{"formula": "Au2N3I", "sg": "R-3m", "xc": "SevenNet-l3i5 (machine-learned potential)", "remark": "doubtful: it relaxed to a cell whose proportions differ from the given one's by over 8%; without LO-TO splitting", "top zone-centre optical mode [cm^-1]": 615}